Simulation summary

Task: estimate the DD-RSH-CAM result for interstitial Li in hexagonal Li3P [P63/mmc].
Answer: (0/+) donor level above the valence band 1.65 eV and (0/+) donor level below the conduction band 0.04 eV

Q: What does r²SCAN+U give for the (110) surface of VWO4 [I41md] (ending in 2 O over VW)?
A: The atom-projected moment m of the V atoms closest to the surface is 1.49 μB and the atom-projected moment m of the W atoms closest to the surface is 0.35 μB.